DFT-r2SCAN run on orthorhombic SrNiIr (Imma) finished: site moments (Ni) = 0.30 μB, site moments (Ir) = 0.08 μB
DFT-r2SCAN run on monoclinic AuZn8Ga2 (C2/m) finished: wavelength (dip in reflectance) = 610 nm, reflectance (dip in reflectance) = 75 %
r2SCAN+rVV10 run on orthorhombic CsC2N2I3 (Pmmn) finished: nearest neighbours (C–N) = 1.16 Å, nearest neighbours (C–I) = 2.05 Å, nearest neighbours (Cs–N) = 3.14 Å, nearest neighbours (I–I) = 3.26 Å
DFT-r2SCAN run on orthorhombic Sc2ZrPdCu2Al3 (Amm2) finished: states at the Fermi level per eV per atom of its element (Sc 3d) = 0.99, states at the Fermi level per eV per atom of its element (Zr 4d) = 1.29, states at the Fermi level per eV per atom of its element (Pd 4d) = 0.17, states at the Fermi level per eV per atom of its element (Cu 3d) = 0.14, states at the Fermi level per eV per atom of its element (Al 3p) = 0.47
DFT-r2SCAN run on tetragonal La2Pd4Ga3Al (P-4m2) finished: wavelength (dip in reflectance) = 400 nm, reflectance (dip in reflectance) = 35 %
r2SCAN+rVV10 run on C28H8F10S4 (P-1) finished: elastic constant (C44) = 7.1 GPa, elastic constant (C55) = 13.3 GPa, elastic constant (C66) = 7.8 GPa, elastic constant (C14) = 2.1 GPa, elastic constant (C15) = 2.8 GPa, elastic constant (C16) = -3.5 GPa
DFT-r2SCAN run on TlCoHfS3 (P21/m) finished: hole mass (along b) = 1.7 m_e, hole mass (at 2° from [101]) = 7.8 m_e
r2SCAN+rVV10 run on tetragonal Cs4CrS4 (P42/nmc) finished: field gradient Vzz (Cs) = 6.16 ×10²¹ V/m², field gradient's asymmetry (Cs) = 0.50, quadrupole coupling size (Cs) = 0.511 MHz, highest NQR line (Cs) = 0.107 MHz, field gradient Vzz (Cr) = 1.20 ×10²¹ V/m², field gradient's asymmetry (Cr) = 0.00
DFT-r2SCAN run on MgPdPt2B (P4/mmm) finished: plasma frequency = 4.32 eV, rms Fermi velocity = 4.57 ×10⁵ m/s, resistivity times mean free path = 14.1 ×10⁻¹⁶ Ω m², lowest plasma frequency = 4.15 eV, highest plasma frequency = 4.64 eV, resistivity times mean free path along best axis = 13.0 ×10⁻¹⁶ Ω m²
r2SCAN+rVV10 run on tetragonal Cs4AuICl2 (I4/mmm) finished: nearest neighbours (Cs–Au) = 3.46 Å, nearest neighbours (Cs–Cl) = 3.59 Å, nearest neighbours (Cs–I) = 3.61 Å
r2SCAN+rVV10 run on monoclinic Rb3TlNp2Se6 (C2/m) finished: formation energy = -1.46 eV per atom
DFT-r2SCAN run on tetragonal Y2Ni4IrAs3 (P-4m2) finished: width of hyperbolic range = 0.00 eV, mean interband ε2 from 800 to 2500 nm = 38
DFT-r2SCAN run on cubic MgZrCoRh (F-43m) finished: interband ε2 (3 eV) = 16, interband ε2 (5 eV) = 9.4
DFT-r2SCAN run on tetragonal YAuO (P4/nmm) finished: colour CIELAB (L*) = 79, colour CIELAB (a*) = -4, colour CIELAB (b*) = 6, colour CIELAB (C*) = 8
r2SCAN+U run on KCu2Mg2V3O12 (C2/c) finished: nearest neighbours (V–O) = 1.67 Å, nearest neighbours (Cu–O) = 1.92 Å, nearest neighbours (Mg–O) = 2.03 Å, nearest neighbours (K–O) = 2.63 Å
DFT-r2SCAN run on orthorhombic Hf4Ru3Rh (Pmmm) finished: mean Bader charge (Hf) = 1.58 e, mean Bader charge (Ru) = -1.58 e, mean Bader charge (Rh) = -1.59 e